[r2SCAN] triclinic Sb2Si2O7 (space group P-1): bulk modulus = 33 GPa
[r2SCAN] monoclinic AgAs2O6 (space group C2/m): bulk modulus = 137 GPa